crystal; method; remark; adsorption energy from the free atom (negative if bound) [eV]
isolated Ir adatom on Pt(111) under 1.5% biaxial tensile strain; PBEsol; "the same calculation in r2SCAN+rVV10 missed its lab check on metal adatoms; functionals disagree on its spin"; -5.941
single Ge atom adsorbed on clean TiN(111) with Ti as the outermost layer; rev-vdW-DF2; not checked against measurements; -4.867
N/Re(0001) (single adatom); PBEsol; not checked against measurements; -7.179
Pt/TaC(100) (single adatom, bare surface); RPBE; the same calculation in r2SCAN+rVV10 missed its lab check on metal adatoms; -4.163
W monomer on Cu(111) with a quarter of the first-layer atoms replaced by Zr; RPBE; "the same calculation in r2SCAN+rVV10 missed its lab check on metal adatoms; the adatom is metastable, as it's lower once it enters or rearranges the surface; the added element's arrangement is assumed"; -3.835
lone Al adatom on an W-doped Al(111) surface (1/4 of top-layer sites substituted); RPBE; "the same calculation in r2SCAN+rVV10 missed its lab check on metal adatoms; the added element's arrangement is assumed"; -2.582
lone Ta adatom on the H-terminated diamond(111) surface, one H per top-layer C atom; PBEsol; the same calculation in r2SCAN+rVV10 missed its lab check on metal adatoms; -0.243
a single S adatom on bare β-Si3N4(0001); rev-vdW-DF2; "not checked against measurements; a lower site may have been missed; the adatom is metastable, as it's lower once it enters or rearranges the surface; the surface is metastable, as it has a lower form"; -3.852
a single F adatom on Ni(100); r2SCAN+rVV10; not checked against measurements; -4.509
isolated Pt adatom on Mo(110) under 3% biaxial compressive strain; PBEsol; the same calculation in r2SCAN+rVV10 missed its lab check on metal adatoms; -6.872
a single Cl adatom on Ag(110); PBEsol; not checked against measurements; -3.365
a single N adatom on monolayer MoTe2; r2SCAN+rVV10; "not checked against measurements; the adatom is metastable, as it's lower once it enters or rearranges the surface"; -2.783